Calculated properties

Calculations on ScTi₄N (space group C2/c, No. 15) with r²SCAN yield an energy of formation of -0.7 eV per atom.